{"formula": "Si(111), with one OH on each top Si atom", "case": "reaction O-H* + MoO2Cl2 → O-MoO2Cl* + HCl (first ligand exchange), 1.15 nm² surface cell", "xc": "RPBE//r²SCAN+rVV10", "remark": "r2SCAN+rVV10 missed its lab check on barriers", "E_a (relative to the adsorbed state) [eV]": 0.83, "TS energy vs. separated reactants [eV]": 1.07, "ΔE‡_rev (adsorbed products) [eV]": 0.72, "overall kinetic barrier for reaction and desorption (largest cumulative climb between any state and a later one) [eV]": 1.07}
{"formula": "the reaction SiCl3F* → SiCl2F* + Cl* on Ni/Si-terminated NiSi(111)", "xc": "harmonic transition-state theory on RPBE//rev-vdW-DF2", "common logarithm of the rate constant of the back reaction in s⁻¹ per site, at 300 °C and unit coverages": -5.1, "log10 γ at 300 °C, γ = reaction probability per gas-surface collision": -12.7}
{"formula": "hexafluoroacetylacetone (enol) adsorbed on bare α-quartz SiO2(0001), closed by siloxane bridges", "case": "coverage 0.70 per nm², intact", "xc": "r²SCAN+rVV10", "energy cost of deforming the surface to its adsorbed geometry [eV]": 0.01, "adsorbate deformation energy [eV]": 0.02, "interaction energy of the strained adsorbate and surface in the distortion/interaction analysis [eV]": -0.60, "non-local van der Waals contribution to the adsorption energy [eV]": -0.41}
{"formula": "Al adatom on Al-terminated D513 Cu2Al3(0001)", "case": "without surface reconstruction", "xc": "DFT (PBEsol)", "remark": "the same calculation in r2SCAN missed its lab check on pure metals' adatoms; another, rearranged cut of this plane is lower; this ideal face wouldn't be stable in equilibrium", "barrier height for migration [eV]": 0.88}
{"formula": "amorphous InGaZnO_x (In/Ga/Zn molar ratio 10/1/1)", "case": "In atom (bonded to 6 O at 2.09 to 2.29 Å), non-defective cell, melt-quench realization 1", "xc": "r²SCAN with semicore states", "remark": "such values missed their lab check, which had only other elements; a learned potential made the glass", "C_Q(¹¹⁵In) [MHz]": 230}
{"formula": "polar orthorhombic (Pca21) Hf₀.₅Zr₀.₅O₂ with V on 6.25% of the cation sites and N on 3.12% of the anion sites", "case": "fully relaxed, one Hf₁₅Zr₁₅V₂O₆₂N₂ SQS, lowest unconstrained polarization switching pathway found for 32 f.u.", "xc": "DFT (PBEsol)", "remark": "not checked against measurements", "polarization switching barrier [meV per formula unit]": 44.9}
{"formula": "gas-phase dissociation SiF2(NEtMe) → SiF(NEtMe) + F", "xc": "r²SCAN-D4//ωB97X-D3(BJ)", "remark": "not checked against measurements", "ΔE_diss(0 K) [eV]": 4.72}
{"formula": "S-substituted wurtzite ZnO(101̄0) (0.7 O per nm² replaced, starting from the bare surface)", "case": "reaction O(surface) + 1/2 S2(g) → S(surface) + 1/2 O2(g), 1.34 nm² surface cell", "xc": "RPBE//r²SCAN+rVV10", "remark": "not checked against measurements", "mean ΔE_rxn from zero up to this coverage [eV]": 0.49}
{"formula": "isolated neutral C–Ir diatomic system", "case": "zero of energy at infinitely separated atoms, lowest electronic state obtained", "xc": "scalar-relativistic LDA", "remark": "not checked against measurements", "interaction potential at an internuclear distance of 0.2 Å [eV]": 7281.0, "interaction potential at an internuclear distance of 0.25 Å [eV]": 4461.9, "interaction potential at an internuclear distance of 0.3 Å [eV]": 2913.3, "interaction potential at an internuclear distance of 0.35 Å [eV]": 1961.8, "interaction potential at an internuclear distance of 0.4 Å [eV]": 1356.0, "interaction potential at an internuclear distance of 0.45 Å [eV]": 963.4}
{"formula": "loss of one H atom from adsorbed C₂H₅ to the surface, forming CH₃CH* and H*, on Al-terminated Al₃Ta(110)", "xc": "rev-vdW-DF2", "C-H separation at the saddle point for the dissociating bond [angstrom]": 1.68, "rigid-slab imaginary frequency at the first-order saddle point, given as a positive number [1/cm]": 802, "net Bader charge of the adsorbate at the transition state [e]": -1.59, "ZPE difference between transition state and initial state [eV]": -0.17}
{"formula": "the gas-phase reaction AlH3(NMe3) + H2O → AlH2(OH)(NMe3) + H2", "xc": "r²SCAN-D4//PBE0-D3(BJ)", "remark": "not checked against measurements", "reaction enthalpy at 298 K [kJ/mol]": -126.4}
{"formula": "beta-gallium oxide", "case": "defect pair of a Mg-for-Ga substitution and the H interstitial, charge +1, spin 1/2, on the Ga site with 6 O at a mean 2.00 Å, about C1 symmetry, nucleus: Mg with 6 O at 1.97 to 2.18 Å, part of the defect, 2.13 Å from the atom with the most spin", "xc": "DD-PBE0 on HSE06 geometries", "remark": "the isotropic part lacks core polarization", "²⁵Mg Fermi contact term a_iso [MHz]": 2.16, "dipolar hyperfine constant b(²⁵Mg) with A∥ = a + 2b [MHz]": -0.30}
{"formula": "one Cu atom on free-standing pristine monolayer 1H-MoTe2", "xc": "HSE06+rVV10 on r²SCAN+rVV10 geometries", "remark": "not checked against measurements; a trap on the path costs more to leave", "permeation barrier across the sheet, referenced to the landing site [eV]": 0.51}
{"formula": "hydroxylated rutile SnO2(110), with 4.7 terminal OH and 4.7 bridging OH per nm²", "case": "band of the Sn-O stretch of OH bonded to Sn (mixed with the torsion of OH bonded to Sn; 6 modes per cell), cell area 1.3 nm²", "xc": "r²SCAN+rVV10", "remark": "such values missed their lab check in r2SCAN+rVV10", "intensity-weighted harmonic frequency ΣI_iω_i/ΣI_i [1/cm]": 544, "harmonic frequency of the deuterated isotopologue (D replacing H) [1/cm]": 531}
{"formula": "gaseous Cr(acac)2", "case": "name: bis(acetylacetonato)chromium", "xc": "ωB97M-V//ωB97X-D3(BJ)", "remark": "not checked against measurements", "ionisation energy (vertical) [eV]": 7.49, "adiabatic ionisation energy [eV]": 6.59}
{"formula": "second transition state in the aqueous cleavage of the Si-N bond of SiF3-N(SiH3)2 (a cluster model of silicon nitride) by two HF", "case": "3 further explicit waters, etchant at 1 mol/L, its parts already together, associative path; at this point: H transfer", "xc": "B3LYP-D4/C-PCM", "Si–N_LG distance (LG: leaving group) [angstrom]": 1.806, "imaginary frequency (absolute value) [1/cm]": 528}
{"formula": "gaseous GeF4(NMe3)", "case": "name: tetrafluoro(trimethylamine)germanium", "xc": "PBE0-D3(BJ)//ωB97X-D3(BJ)", "remark": "not checked against measurements", "ionisation energy (vertical) [eV]": 11.23, "adiabatic ionisation potential (AIP) for forming the cation as weakly bound fragments [eV]": 8.32, "adiabatic electron affinity [eV]": 0.76, "anion VDE [eV]": 2.70}
{"formula": "gas-phase dissociative ionization e⁻ + InMe(SMe) → InMe⁺ + SMe + 2 e⁻", "xc": "CCSD(T)//ωB97X-D3(BJ)", "remark": "not checked against measurements", "thermochemical onset at 0 K [eV]": 8.94}
{"formula": "gas-phase dissociative electron attachment e⁻ + ZrCpBr2 → ZrCpBr⁻ + Br", "xc": "B2GP-PLYP-D3(BJ)//ωB97X-D3(BJ)", "remark": "not checked against measurements; a ground state's spin is unsure", "thermochemical onset at 0 K [eV]": 3.77}
{"formula": "HF₂⁻-induced splitting of Si(NH₂)₃-NHBH₂ (SiBN model cluster) at its Si–N bond under aqueous conditions", "case": "explicit solvation by 3 further H2O, 1 mol dm⁻³ etchant, by an associative mechanism", "xc": "ωB97M-V/C-PCM//B3LYP-D4", "remark": "this method missed its lab check", "Gibbs energy ΔG of the post-reactive complex relative to the reactants at infinite separation (25 °C) [kJ/mol]": -42.3}
{"formula": "4H-silicon carbide", "sg": "P6₃mc, hexagonal", "case": "Zn-for-Si substitution, 4H polytype, charge 0, spin 1, on the hexagonal site of Si, about Cs symmetry, nucleus: Si with 4 C at 1.85 to 1.89 Å, 1.85 Å from the atom with the most spin, mean of 2 alike", "xc": "DD-PBE0 on HSE06 geometries", "site spin magnetisation (Voronoi-cell integration) [electrons]": 0.006}
{"formula": "aluminum antimonide (AlSb)", "case": "W interstitial", "xc": "hybrid DFT (HSE06)", "remark": "a lower state may be missing; a charge may not be stable; this method missed its lab check", "highest stable defect charge state [e]": 2}
{"formula": "*CH₃C(C)C(C)CH₂ → *CH₂C(C)C(C)CH₂ + *H over Ru(101̄5)", "xc": "harmonic transition-state theory on RPBE//rev-vdW-DF2", "log10(k_1/s⁻¹), forward step, T = 200 °C": 3.3, "log10(k_1/s⁻¹), forward step, T = 300 °C": 4.9, "log10(k_1/s⁻¹), forward step, T = 400 °C": 6.1, "common logarithm of the rate constant of the back reaction in s⁻¹ per site, at 300 °C and unit coverages": 4.8}
{"formula": "the gas-phase addition WOCl4 + H2O → W(OH)2Cl4", "xc": "transition-state theory with Eckart tunneling on PBE0-D3(BJ)//ωB97X-D3(BJ)", "remark": "not checked against measurements; may be far slower at low pressure", "common logarithm of the high-pressure limiting rate coefficient in cm³ molecule⁻¹ s⁻¹ at 100 °C": -24.4, "common logarithm of the high-pressure limiting rate coefficient in cm³ molecule⁻¹ s⁻¹ at 200 °C": -22.2, "common logarithm of the high-pressure limiting rate coefficient in cm³ molecule⁻¹ s⁻¹ at 300 °C": -20.6, "common logarithm of the high-pressure limiting rate coefficient in cm³ molecule⁻¹ s⁻¹ at 400 °C": -19.5}
{"formula": "zirconium-alloyed rutile TiO₂ containing 6 Zr in place of Ti per 8 formula units", "case": "space group Cm, single quasi-random configuration, relaxed stress-free cell, referred to ideal rutile axes with a ≤ b", "xc": "r²SCAN+rVV10", "remark": "not checked against measurements; the cell is polar, so this may be a frozen ferroelectric's response; undoped rutile TiO2 comes out much too soft; includes local shifts around the defects", "ionic polarization calculated from formal charges [μC/cm2]": 8.1}
{"formula": "aqueous [NbO(O2)2(OH)]²⁻", "case": "roughly pentagonal pyramidal, singlet, ligand bound by 4 O; ligand, in any protonation state: peroxide", "xc": "ωB97M-V/SMD//B3LYP-D4 with 12 explicit outer waters", "total intrinsic atomic orbital (IAO) charge on the outer waters [e]": -0.57}
{"formula": "N(CH₃)₂* → CH₃N* + CH₃* on Al-terminated γ-TiAl(110)", "xc": "optB88-vdW//rev-vdW-DF2", "remark": "not checked against measurements", "ΔE_r (each adsorbed species calculated separately) [eV]": -0.47}
{"formula": "amorphous Si₃N₄ with surface densities of 4.3 NH₂ and 4.3 NH per nm²", "case": "reaction N-H* + HfCp(NMe2)3 → N-Hf(C5H5)(NMe2)2* + HNMe2 (HfCp(NMe2)3 = (cyclopentadienyl)tris(dimethylamido)hafnium) at a full inhibitor layer of butylamine (bound by BuNH2 → C4H11N*; 1.7 per nm²), 1.16 nm² supercell", "xc": "r²SCAN+rVV10", "remark": "not checked against measurements; an unconfirmed saddle; its edge-sharing tetrahedra may be unusually reactive; one patch of a glass that a learned potential made; the slab has a lower form", "apparent activation energy relative to the separated reactants [eV]": 0.05, "activation energy E_a referenced to the adsorbed state [eV]": 1.12, "E_TS(inhibited) − E_TS(uninhibited), each at its best site [eV]": 0.53}
{"formula": "gas-phase formation of RhH(CO)₂ and SiHCl₃ from RhCl(CO)₂ and SiH₂Cl₂ via ligand exchange", "xc": "ωB97M-V//ωB97X-D3(BJ)", "remark": "not checked against measurements", "enthalpy of reaction at 298 K [kJ/mol]": -14.3, "ΔG of reaction at 100 °C and 1 bar [kJ/mol]": -15.8, "ΔG of reaction at 200 °C and 1 bar [kJ/mol]": -16.5, "ΔG of reaction at 300 °C and 1 bar [kJ/mol]": -17.2, "ΔG of reaction at 400 °C and 1 bar [kJ/mol]": -18.1}
{"formula": "amorphous gallium zinc oxide (1:1 Ga:Zn) with one O replaced by N", "case": "where the host O had bonds of 1.89 Å to Ga and 1.94, 1.97 and 2.05 Å to Zn, Fermi level at the bottom of the conduction band, with respect to 1/2 N₂ and 1/2 O₂", "xc": "DFT (r2SCAN)", "remark": "a learned potential made the glass; not checked against measurements, and a related check on crystals missed; one site in one model", "defect formation energy, q = +1 [eV]": 5.92, "defect formation energy, q = -1 [eV]": 3.36}
{"formula": "elementary step CC(C)NH₂* + * → CCNH₂* + C* on Co(0001)", "xc": "rev-vdW-DF2", "remark": "this method missed its lab check", "transition-state energy relative to the adsorbed reactant [eV]": 1.12}
{"formula": "amorphous InGaZnO₄ quenched at 270 K/ps", "case": "O atom (bonded to 1 In, 1 Ga and 2 Zn; 3.97 Å from the defect) at an O vacancy holding one H (charge -1; as H on metal; the missing O was bonded to 1 In, 1 Ga and 2 Zn; nearest metals Zn at 1.7 Å, Zn at 1.8 Å, Ga at 1.8 Å, In at 2.6 Å and Zn at 3.3 Å)", "xc": "LAK on r²SCAN geometries", "remark": "such values missed their lab check; a learned potential made the glass; it may ionize in a larger cell; metals trap two of the electrons, and in HSE06 such forms are almost never as stable as charge +1", "C_Q(¹⁷O) [MHz]": 2.73}